Computed values

- VTiF$_{6}$ (#225): r2SCAN+U (remark: the magnetic order is undecided) magnetic moment 0.38 μB/atom
- Nb$_{7}$Zr$_{2}$Se (#123): r2SCAN+rVV10 magnetic moment 0.00 μB/atom